Simulation summary

At the DFT-r2SCAN level, Na₃TaF₈ (C2/c) (+1% biaxial strain in the (100) plane) (remark: doubtful) shows a hole mass (harmonic mean over directions) of 9.330 m_e.
At the SCAN level, ordered Sc₀.₄In₀.₄Ga₀.₂N (R3m) (at 10 GPa) (remark: doubtful) shows a hole mass (harmonic mean over directions) of 0.455 m_e.
At the rVV10 level, C₈H₂Cl₄O₄ (C2/m) (at 6 GPa) shows a hole mass (harmonic mean over directions) of 2.461 m_e.
At the r²SCAN+D3(BJ)-ATM level, SnPt₂S₃Se₃ (P3m1) (-2.4% biaxial strain in the (0001) plane) shows a hole mass (harmonic mean over directions) of 0.596 m_e, an energy relative to the unstrained cell of 14.97 meV/atom and a mean in-plane stress, positive in tension of -4.679 GPa.
According to GLLB-SC, ordered Ga₀.₇₅Al₀.₂₅N (P3m1) (-0.8% uniaxial strain along [0001]) has a hole mass (harmonic mean over directions) of 0.601 m_e.
According to GLLB-SC, CaSn₂Te₃ (P3̄m1) (+2% biaxial strain in the (0001) plane, other dimensions held) has a hole mass (harmonic mean over directions) of 0.197 m_e.
According to BEEF-vdW, Mg₂In₂S₃Te₂ (P3̄m1) has a hole mass (harmonic mean over directions) of 0.292 m_e, a shear modulus (Hill average) of 9.61 GPa, a Young's modulus (Hill average) of 24.92 GPa, an elastic constant C11 of 58.86 GPa and an elastic constant C12 of 27.22 GPa.
According to DFT (LDA), ScGaN2 (Cm) has a hole mass (harmonic mean over directions) of 0.340 m_e.
According to DFT-r2SCAN, PbGe₂Cl₆ (C2/m) has a hole mass (harmonic mean over directions) of 2.612 m_e.
According to DFT-PBEsol, In₃Al₃P₂As₄ (P3m1) (-1.5% biaxial strain in the (0001) plane) has a hole mass (harmonic mean over directions) of 0.147 m_e, an energy relative to the unstrained cell of 4.967 meV/atom and a mean in-plane stress, positive in tension of -2.179 GPa.
According to mBJ, Rb₂YBiS₄ (P2/m) has a hole mass (harmonic mean over directions) of 0.712 m_e.
At the DFT-r2SCAN level, ordered KPbAs₀.₅P₀.₅ (R3m) shows a hole mass (harmonic mean over directions) of 0.460 m_e.
At the DFT-HSE06 level, KHgN₃O₆ (R3) (remark: doubtful) shows a hole mass (harmonic mean over directions) of 1.363 m_e.
At the optB88-vdW level, TlNO₂ (P3₁21) (+1.2% biaxial strain in the (0001) plane) (remark: doubtful) shows a hole mass (harmonic mean over directions) of 4.870 m_e.
According to DFT (LDA), Fr₂AsOF₅ (I4mm) (-2.4% uniaxial strain along [110], other dimensions held) has a hole mass (harmonic mean over directions) of 1.891 m_e.
At the WC level, B₄P₃As (P3m1) shows a hole mass (harmonic mean over directions) of 0.338 m_e.
At the DFT-r2SCAN level, Mg5SSeTe3 (R3m) shows a hole mass (harmonic mean over directions) of 0.529 m_e.
At the TASK level, Cs2AuH5 (I4mm) (-3% biaxial strain in the (001) plane, other dimensions held) shows a hole mass (harmonic mean over directions) of 1.631 m_e.
At the rev-vdW-DF2 level, ordered W₀.₂₅Mo₀.₇₅S₁.₇₅Te₀.₂₅ (P3m1) shows a hole mass (harmonic mean over directions) of 1.277 m_e.
According to r²SCAN+D3(BJ)-ATM, Ca₆SO₂Br₆ (P3̄1m) has a hole mass (harmonic mean over directions) of 1.244 m_e.
At the DFT-PBEsol level, monoclinic ZrO₂ (+2.25% shear strain between [100] and [010]) (remark: doubtful) shows a hole mass (harmonic mean over directions) of 2.768 m_e.
According to HSEsol, β-O (R-3m) (+2% biaxial strain in the (0001) plane) (remark: doubtful) has a hole mass (harmonic mean over directions) of 5.104 m_e.
According to HLE17, BeGa2Te4 (I-4) (+2% biaxial strain in the (001) plane, other dimensions held) has a hole mass (harmonic mean over directions) of 0.342 m_e.
According to DFT-PBEsol, Sc₂Hg₃Sb₄ (P4̄3m) (+3.6% uniaxial strain along [110], other dimensions held) (remark: doubtful: the gap is so narrow that the bands may be inverted) has a hole mass (harmonic mean over directions) of 0.114 m_e.
According to DFT-PBEsol, ordered Cs₀.₅Rb₀.₂₅K₀.₂₅CdP (C2/m) (-1% biaxial strain in the (010) plane) has a hole mass (harmonic mean over directions) of 0.082 m_e, an energy relative to the unstrained cell of 1.455 meV/atom and a mean in-plane stress, positive in tension of -0.666 GPa.
At the MS1 level, ZrW₂S₈ (P3̄m1) shows a hole mass (harmonic mean over directions) of 0.747 m_e.
At the HISS level, C10H12N4O5S (P1) (remark: doubtful) shows a hole mass (harmonic mean over directions) of 6.194 m_e.
At the DFT-PBEsol level, YCuS₂ (C2/m) (on the lattice of YCuSe2) shows a hole mass (harmonic mean over directions) of 0.598 m_e, a shear modulus (Hill average) of 30.90 GPa, a Young's modulus (Hill average) of 73.37 GPa, a Poisson's ratio (Hill average) of 0.187 and a longitudinal speed of sound in a polycrystal of 4.447 km/s.
According to DFT-PBEsol, HfGe₂Si₃N₈ (Pm) (remark: doubtful) has a hole mass (harmonic mean over directions) of 1.366 m_e.
At the v2-sregTM level, CsMg2Cd2As3 (P4mm) shows a hole mass (harmonic mean over directions) of 0.419 m_e.
According to r²SCAN+rVV10, Ga₆AlPSb₆ (Imm2) (-3% biaxial strain in the (001) plane) has a hole mass (harmonic mean over directions) of 0.173 m_e, an energy relative to the unstrained cell of 16.18 meV/atom and a mean in-plane stress, positive in tension of -3.315 GPa.
According to SCAN, Be₂Zn₃Se₂Te₃ (R3m) has a hole mass (harmonic mean over directions) of 0.296 m_e.